DFT results

| crystal | case | method | remark | result |
|---|---|---|---|---|
| a-SiO2 with free OH at 1.4 per nm² | ligand transfer O* + SiF4 → O-SiF3* + F*, which hands F to a top Si atom (originally bonded to 4 O), lateral cell area of 1.45 nm² | rev-vdW-DF2//r2SCAN+rVV10 | not checked against measurements; one patch of a glass that a learned potential made; the site is in a strained three-membered ring; the surface is metastable, as it has a lower form | activation energy from the adsorbed state 0.95 eV; ETS − E_separated reactants 0.62 eV; reverse activation energy 2.19 eV; largest cumulative energy rise between any state and a later one on the reaction pathway 0.95 eV |
| Ge(001)-(2×1):Cl surface, apart from the reacting sites | reaction Si3H8(g) → SiH(SiH3)2* + H* (dissociative adsorption) at the two atoms of one dimer (bare Ge and bare Ge), 2.56 nm² slab cell | HSE06-D3(BJ)//r2SCAN+rVV10 | r2SCAN+rVV10 missed its lab check on barriers | activation energy from the adsorbed state 0.59 eV; ETS − E(separated reactants) -0.49 eV; reverse activation energy 1.57 eV; max(Ej − Ei) over all states i and later states j of the reaction path 0.59 eV |
| (001)-oriented silicon with a clean 2×1 surface | reaction SiH3Cl(g) → SiH2Cl* + H* (dissociative adsorption) at facing atoms of two dimer rows (bare Si and bare Si), periodic cell with a 2.36 nm² cross section | HSE06-D3(BJ)//r2SCAN+rVV10 | r2SCAN+rVV10 missed its lab check on barriers | activation energy from the adsorbed state 0.11 eV; overall barrier Eb (biggest climb from any state to a downstream state in the energy diagram) 0.11 eV |
| amorphous Al2O3 with 7.2 OH per nm² | etch step *Al + *OH + HI(g) → *Al-I + H2O(g) (HI turning OH into H2O), 1.11 nm² cell | r2SCAN+rVV10 | not checked against measurements; a higher saddle may lie on the way; a lower path may exist; one patch of a glass that a learned potential made; other bonds change too; the saddle covers only a later part of the step; the surface is metastable, as it has a lower form | barrier height measured from the initial state of the reaction path 0.03 eV; ETS − E_separated reactants -0.71 eV |